Simulation summary

r²SCAN run on ZrTiSiGe (space group Pmmm), uniaxial [001] strain of +2% finished: lattice constant a = 3.761 Å, lattice constant b = 3.802 Å, lattice constant c = 4.842 Å, density = 5.751 g/cm³, mean distance to the nearest neighbour = 2.674 Å, shortest distance from Ti to its first shell of neighbours = 2.674 Å
GGA-PBE run on RuRhAl2 (space group P4/mmm) finished: lattice constant a = 3.001 Å, lattice constant c = 6.002 Å, density = 7.923 g/cm³, mean distance to the nearest neighbour = 2.589 Å, shortest distance from Rh to its first shell of neighbours = 2.621 Å, longest distance from Rh to its first shell of neighbours = 2.621 Å